Simulation summary

- K<sub>8</sub>SeS<sub>3</sub> (space group Pm-3m, no. 221): PBE formation energy -1.07 eV per atom